Calculated properties

With r²SCAN, we obtain for Rb3Ca2Cl7 (space group I4/mmm) a high-frequency dielectric constant of 2.45.

With HSE, we obtain for Al2O2(O2) (space group C2/m) a high-frequency dielectric constant of 2.84, a min. optical phonon freq. (Γ point) of 257 1/cm and a highest phonon frequency at Γ with the non-analytical term correction of 1099 1/cm.

Calculations on Pb2OF2 (space group P42/nmc, no. 137) with r²SCAN yield a high-frequency dielectric constant of 3.94, a min. optical phonon freq. (Γ point) of 29 1/cm and a highest phonon frequency at Γ with the non-analytical term correction of 494 1/cm.

Calculations on NaMgAlF6 (space group Imma, no. 74) with r²SCAN yield a high-frequency dielectric constant of 1.72, a lowest optic-mode frequency ω_opt,min of 59 1/cm, a highest phonon frequency at Γ with the non-analytical term correction of 726 1/cm and a ν(Na) for oscillation in unison with its own images of 149 1/cm.

Calculations on CaO2 (space group C2/c, no. 15) with r²SCAN yield a high-frequency dielectric constant of 3.19, a lowest optic-mode frequency ω_opt,min of 159 1/cm, a highest phonon frequency at Γ with the non-analytical term correction of 892 1/cm and a Pekar factor 1/ε_∞ − 1/ε_0 of 0.192.

Calculations on Na2BaOsH6 (space group F-43m, no. 216) with r²SCAN yield a high-frequency dielectric constant of 4.21, a min. optical phonon freq. (Γ point) of 108 1/cm, a highest phonon frequency at Γ with the non-analytical term correction of 1957 1/cm and a mean wavenumber of the polar vibrational modes of 114 1/cm.

Calculations on RbCaF3 (space group Pm-3m, no. 221) with r²SCAN yield a high-frequency dielectric constant of 2.08, a lowest optic-mode frequency ω_opt,min of 65 1/cm and a highest phonon frequency of 501 1/cm.

With r²SCAN, we obtain for K2Si4O9 (space group P63/m, no. 176) a high-frequency dielectric constant of 2.63.

Calculations on KTlO (space group R3m) with r²SCAN yield a high-frequency dielectric constant of 5.13.

Calculations on PbCdS2 (space group R-3m, no. 166) with GGA-PBEsol yield a high-frequency dielectric constant of 12.83, a min. optical phonon freq. (Γ point) of 66 1/cm, a highest phonon frequency at Γ with the non-analytical term correction of 251 1/cm, a Reststrahlen band width (Re ε < 0) within 30–330 cm⁻¹ of 101 1/cm and a lowest IR-active phonon frequency of 66 1/cm.

Calculations on Bi2TeO6 (space group Cmce) with r²SCAN yield a high-frequency dielectric constant of 5.41.

Calculations on double perovskite Ca3WO6 with HSE yield a high-frequency dielectric constant of 3.79, a min. optical phonon freq. (Γ point) of 77 1/cm and a highest phonon frequency at Γ with the non-analytical term correction of 830 1/cm.